When F-substituted GaN (P63mc, N-site dopant fraction 2.78%, dopant concentration 1.2×10²¹ cm⁻³) (periodic array of neutral dopants, at the undoped r2SCAN lattice, site symmetry m, no spin-orbit coupling) is calculated with HSE06 on r²SCAN geometries (remark: not checked against measurements; another form is close in energy, and other methods may prefer it; one dopant per cell can't show mixed charge states), the number of free charge carriers in the host bands per impurity atom is 0.00.

When Si–O bond cleavage in SiF3-OSiH3 (a cluster model of SiO2) by H3PO4 in aqueous solution (no further explicit waters, etchant at 1 mol/L, associative path) is calculated with ωB97M-V/SMD//B3LYP-D4 (remark: this method missed its lab check), the gas-phase electronic contribution to ΔG‡ at 25 °C is -23.0 kJ mol⁻¹, the implicit solvation term in ΔG‡ (25 °C) is 24.3 kJ mol⁻¹, the zero-point vibrational energy (ZPVE) contribution to the Gibbs energy of activation at 25 °C is 4.6 kJ mol⁻¹, the thermal enthalpy term ΔH‡_therm of the Gibbs energy of activation at 25 °C is 0.0 kJ mol⁻¹ and the entropy correction (-TΔS) to the Gibbs activation energy at 25 °C is 50.1 kJ mol⁻¹.

When gaseous PH2(hmds) (name: (bis(trimethylsilyl)amino)phosphine) is calculated with ωB97M-V//ωB97X-D3(BJ) (remark: the ion is at best metastable), the proportion of P 3p character in the extra electron's orbital at the fragmented anion geometry is 64 %, the proportion of N 2p character in the extra electron's orbital at the fragmented anion geometry is 24 % and the r.m.s. radius of the captured electron's orbital in the anion after dissociation is 2.1 Å.

We ran HSE06 on r²SCAN geometries on an O atom (of a hydroxyl; neighbours Ga at 1.96 Å (which has 5 O), Ga at 1.97 Å (5 O); H at 1.005 Å; 1.01 Å from the defect) at interstitial H (charge +1; as a hydroxyl; nearest metals Ga at 2.3 Å, Ga at 2.4 Å, Ga at 2.5 Å, Ga at 2.6 Å and Ga at 3.4 Å) in a-GaZnO (Ga:Zn = 5:1) (remark: such values missed their lab check; a learned potential made the glass; includes a lasting rearrangement of the glass) and found that its nuclear quadrupole coupling constant C_Q of ¹⁷O is 7.44 MHz and its asymmetry parameter of the nuclear quadrupole interaction is 0.12.

We ran HSE on an N vacancy near the interface of pseudomorphic Al0.5Ga0.5N on GaN(0001) (1.0 Å into the Al0.5Ga0.5N from interface 1, the Ga face, (0001), of GaN against Al0.5Ga0.5N, total charge +2, reaction: H in the N vacancy → the vacancy + H on a nearby anion) (remark: one path at one site in one model; the products have a lower arrangement; not checked against measurements) and found that its reverse activation energy is 0.84 eV and its EFS − EIS is 1.51 eV.

When C at the Σ11 (113)[1-10] symmetric tilt grain boundary in fcc Ag (one solute atom per 0.70 nm²) is calculated with RPBE (remark: the same calculation in r2SCAN missed its lab check), the segregation energy at the most stable site, relative to an interstitial site in bulk Ag (negative = favorable segregation) is -0.18 eV.

We ran RPBE on an N dangling bond (backed by three Ga) near the interface of Al2SiO5 on GaN(0001) (1.1 Å into the GaN from interface 2, the N face, (000-1), of GaN against Al2SiO5, total charge 0, reaction: N-H + H′2 → N-H′ + HH′) (remark: one path at one site in one model; not checked against measurements) and found that its initial-state energy relative to the isolated neutral passivated site and gas-phase H2 is 1.69 eV, its transition state (TS) energy with the non-interacting neutral passivated defect and H2 gas molecule as the reference is 3.20 eV and its EFS relative to isolated neutral passivated site + H2(g) is 1.69 eV.

We ran rev-vdW-DF2 on one hydrogen atom replacing a host atom 1.7 Å beneath the (100) face of ferromagnetic nickel (H sits at the side of the vacancy, whose formation is included) (remark: this method missed its lab check on pure metals) and found that its E_sub(H_Ni), references ½ H2 gas and FM solid Ni is 0.76 eV and its energy of segregation from the corresponding site 5.2 Å deep to this site (negative if favorable) is -0.59 eV.